| Formula | Space group | Case | Method | Remark | Result |
|---|---|---|---|---|---|
| P42/nmc-phase HfO₂ whose cation sites are 18.8% Pr and whose O sites are 4.69% vacant, the vacancies compensating the dopant | - | stress-free, one quasi-random Hf26Pr6O61 cell | r2SCAN+rVV10 | the tetragonal cell is distorted, and is tetragonal only on average; nearer to cubic than to tetragonal | V per cation 34.52 Å3 |
| α-cristobalite SiO₂(101) surface with 4.9 single silanol groups per nm² | - | band of the O-C stretch of CH2 bonded to C and O (mixed with the C-C stretch of CH3 bonded to C; the 3rd highest in wavenumber of 3 such; one mode per cell) at the reacting site after the step O-H* + Hf(OEt)4 → O-Hf(OEt)3* + EtOH, 1.6 nm² cell | r2SCAN+rVV10 | not checked against measurements; the product may have lower forms | infrared intensity I⊥ (per cell, field perpendicular to the surface plane) 18 km/mol |
| cubic zinc-blende AlN with 16.7% of the cations substituted by Sr and 16.7% by Ti | - | stress-free, one quasi-random Al32Sr8Ti8N48 cell | PBEsol | not checked against measurements | lattice parameter a 4.588 Å |
| fluorinated monoclinic HfO2(-111), with 18.3 F per nm² | - | one impact of a neutral 25 eV Kr atom, incident along the normal, aimed at a point 0.1 Å from the highest Hf atom, on a line that passes 0.54 Å from F 1.8 Å above the top and 0.10 Å from Hf at the top, slab at 0 K, at the moment of the greatest force on the projectile | r2SCAN | not checked against measurements; one trajectory, not a mean | potential energy relative to the slab at rest and the projectile at infinity 6.60 eV |
| alpha-Al2O3 | R-3c | Zn on Al's site next to Zn on Al's site, charge -1, spin 1/2, about C1 symmetry, nucleus: O with 3 Al at 1.83 to 1.96 Å and 1 Zn at 2.14 Å, 2.48 Å from the atom with the most spin | PBEsol on HSE06 geometries | HSE06, which gave the structure, may spread the hole too far | Fermi contact hyperfine coupling a_iso of ¹⁷O -14.5 MHz; ¹⁷O dipolar hyperfine coupling T (A∥ = a_iso + 2T) -19.7 MHz; ¹⁷O quadrupole coupling constant 1.87 MHz; N↑ − N↓ in the atom's Voronoi cell 0.123 electrons |
| an O vacancy near the interface of SiO2 on Si0.5Ge0.5(001) strained to Si | - | 0.9 Å into the Si0.5Ge0.5 from interface 1, total charge 0, reaction: Si-Si + HF → Si-F + H-Si | HISS | one path at one site in one model; not checked against measurements | apparent activation energy relative to the separated neutral site and gas-phase HF 0.97 eV; FS energy referenced to the separated reactants, neutral site and gas-phase HF -1.71 eV |
| bixbyite In₂O₃ | - | lithium-for-indium substitution (Li_In), C2-symmetric In site, charge +1, 1 unpaired electron, no free-carrier scattering, 1e20 defects/cm³ | r2SCAN + T-matrix and Boltzmann transport | this method missed its lab check on dopants that give free carriers; the defect's scattering is probably a little low; leaves out scattering by the defect's spin or reorientation; rough, as an atom is too loosely held to be harmonic | average phonon-defect scattering rate at 0.5 THz 0.23 ns⁻¹; average phonon-defect scattering rate at 1 THz 4.1 ns⁻¹; average phonon-defect scattering rate at 1.5 THz 26 ns⁻¹; average phonon-defect scattering rate at 2 THz 73 ns⁻¹; average phonon-defect scattering rate at 3 THz 100 ns⁻¹; average phonon-defect scattering rate at 4 THz 130 ns⁻¹ |
| reaction TiCpCl3(g) + SiCl4(g) + 4 H2(g) → TiSi(s) + CpH(g) + 7 HCl(g) | - | - | optB88-vdW//rev-vdW-DF2 | this method missed its lab check, putting depositions too far uphill | reaction energy without zero-point or thermal corrections 6.74 eV; Gibbs reaction energy at 200 °C, all gases at 1 bar each 5.23 eV; Gibbs reaction energy at 300 °C, all gases at 1 bar each 4.90 eV; Gibbs reaction energy at 400 °C, all gases at 1 bar each 4.59 eV |
| a-In–Ga–Zn–O with cation ratio In:Ga:Zn = 3:2:1 | - | O atom (bonded to 1 In and 2 Ga at 1.82 to 2.25 Å), defect-free, quenched sample 5 | HSE06 on r2SCAN geometries | such values missed their lab check; a learned potential made the glass | nuclear quadrupole coupling constant C_Q of ¹⁷O 5.63 MHz |
| H₂O* → OH* + H* on Ru(0001) precovered with 2.9 tmm nm⁻² | - | 1.02 nm² cell, tmm: trimethylenemethane | r2SCAN+rVV10//rev-vdW-DF2 | the same calculation in rev-vdW-DF2 missed its lab check on clean surfaces' barriers | intrinsic activation energy of the surface step, from the adsorbed reactant 0.48 eV; reverse Ea relative to isolated adsorbed products 1.20 eV; ETS relative to the gas-phase reactant 0.26 eV |
| pristine (101̄0) surface of wurtzite ZnO | - | ordered monolayer of the amine C4H11N (R-NH2 → RNH2*, R = butyl), 2.98 molecules per nm², 1 per cell | rev-vdW-DF2 | this kind of calculation missed its lab check; such changes were mostly too negative | ΔΦ (vacuum level shift, no band bending) -2.05 eV |
| gas-phase reaction CH3CH2N(CH3)CH3 → HN(CH3)2 + C2H4 | - | - | rev-vdW-DF2//PBE0-D3(BJ) | not checked against measurements | molar reaction enthalpy at 298 K 89.6 kJ/mol |
| zinc-blende Si₀.₅Ge₀.₅ | - | platinum-for-silicon substitution (Pt_Si), an ordered alloy, charge +1, spin 1/2, about C3v symmetry, nucleus: Si with 4 Ge at 2.39 to 2.41 Å, 4.02 Å from the atom with the most spin, mean of 3 alike | DD-PBE0 on HSE06 geometries | sensitive to the k-mesh; the isotropic part lacks core polarization | Si-29 contact hyperfine constant -23.6 MHz; ²⁹Si anisotropic hyperfine parameter b (with A∥ = a + 2b) -4.93 MHz |
| Re | P6₃/mmc | in shear on (10-10) along [-12-10], other stresses relaxed | r2SCAN | in r2SCAN the structure is unstable, or nearly so, even before it's strained | relative volume change at 15.6% shear strain 0.8 %; relative volume change at 17.5% shear strain 0.9 %; relative volume change at 21% shear strain 1.1 % |
| BP/WSSe bilayer with BP on top and WSSe ordered Se-W-S from the bottom, in AbA Ba stacking | - | sites lettered from the bottom, anions in capitals, strained to a common lattice | HSE06-D3(BJ) on r2SCAN+rVV10 geometries | not checked against measurements | dipole potential step (upper vacuum relative to lower vacuum) -701.9 mV |
| an extra Co atom in amorphous Y2Si2O7 | - | Fermi level at mid-gap | HSE06 on r2SCAN geometries | not checked against measurements; a learned potential made the glass | stable charge state q 2 e |
| reaction Hf(NH2)CpCl* + H* → Hf(NH2)(Cp)* + HCl* on Hf/N-terminated HfN(100) | - | - | optB88-vdW//rev-vdW-DF2 | the same calculation in rev-vdW-DF2 missed its lab check; freeing the products takes more than this barrier; probably too high; only an estimate, as no saddle converged; a reactant or product has no intact minimum | energy barrier measured from the isolated adsorbed reactants 2.90 eV |
| AlN | - | defect pair of a lithium-for-aluminum substitution and a nitrogen monovacancy (Li_Al–V_N), charge -2, spin 1/2, about Cs symmetry, nucleus: Al with 3 N at 1.90 to 1.92 Å, with the most spin | DD-PBE0 on HSE06 geometries | the isotropic part lacks core polarization | ²⁷Al isotropic hyperfine coupling constant 462 MHz; ²⁷Al anisotropic hyperfine constant b (A∥ = a + 2b) 24.9 MHz |
| amorphous indium zinc oxide with an atomic In:Zn ratio of 5:1 | - | In atom (bonded to 5 O; 3.98 Å from the defect) at an O vacancy holding one H (charge -1; as H on metal; the missing O was bonded to 3 In; nearest metals In at 1.7 Å, In at 2.0 Å, In at 2.3 Å, In at 2.9 Å and Zn at 3.4 Å) | HSE06 on r2SCAN geometries | such values missed their lab check, which had only other elements; a learned potential made the glass; the structure isn't a minimum in HSE06; it may ionize in a larger cell; metals trap two of the electrons, and in HSE06 such forms are almost never as stable as charge +1 | ¹¹⁵In NMR quadrupolar coupling parameter C_Q -141 MHz |
| amorphous gallium zinc oxide with an atomic Ga:Zn ratio of 1:5 | - | O atom (bonded to 5 Zn at 2.01 to 2.13 Å), defect-free, quenched sample 3 | r2SCAN | such values missed their lab check; a learned potential made the glass | nuclear quadrupole coupling constant C_Q of ¹⁷O 2.49 MHz; η (EFG) 0.41 |
| the gas-phase dissociative ionization e⁻ + TeCl(NHtBu) → Te(NHtBu) + Cl⁺ + 2 e⁻ | - | - | ωB97M-V//ωB97X-D3(BJ) | not checked against measurements | thermodynamic threshold energy at 0 K 15.75 eV |
| reaction SiCl* + H* → HCl* + Si* on Si-terminated tetragonal MoSi2(112) precovered with 14.5 O per nm² | - | 1.24 nm² cell | rev-vdW-DF2 | this method missed its lab check on clean surfaces' barriers; the surface itself rearranges; the layer rearranges into a higher form than its reference, and a lower one may exist; the layer has a lower arrangement that the search missed; the barrier may be too high, as the path starts above the reactants' lowest state; may include a further rebuilding of the surface | reverse Ea relative to isolated adsorbed products 1.96 eV |
| thermal ALD of Ni on Ni(111) from Ni(Me-amd)2, then HCOOH | - | doses: 10 Pa for 2 s then 100 Pa for 10 s, with 5 s purges, Me-amd: N,N'-dimethylacetamidinate | a mean-field microkinetic model on RPBE//rev-vdW-DF2 (worse than guessing on published processes) | this model missed its lab check; the model has no sink for the precursor's carbon, so any that stays limits growth; no growth of Ni; that may be false, as this functional puts deposition too far uphill | net growth per cycle of nickel at a deposition temperature of 100 °C 0.00 atoms/nm²; net growth per cycle of nickel at a deposition temperature of 200 °C 0.00 atoms/nm²; net growth per cycle of nickel at a deposition temperature of 300 °C 0.00 atoms/nm²; net growth per cycle of nickel at a deposition temperature of 400 °C 0.00 atoms/nm² |
| amorphous gallium zinc oxide with an atomic Ga:Zn ratio of 2:1 | - | Ga atom (bonded to 4 O; 3.24 Å from the defect) at interstitial H (charge -1; as H on metal; nearest metals Zn at 1.6 Å, Zn at 1.7 Å, Zn at 2.8 Å, Ga at 3.0 Å and Zn at 3.1 Å) | r2SCAN | not checked against measurements; a learned potential made the glass; usually not the lowest form at this charge; without the cell's charged background, about 0.2 eV higher per unit of positive charge; with the core hole its sign may differ | initial-state Ga 1s core-level binding energy shift relative to the Ga average in the defect-free film 0.24 eV; initial-state Ga 1s core-level binding energy shift relative to the same atom in the defect-free structure -0.09 eV |